Simulation summary

spinel Sn3N4 [Fd-3m] (compare: elements) was studied in RPBE, where its RPBE equilibrium volume equals 13.91 Å^3/atom and its RPBE formation energy equals 0.419 eV atom⁻¹.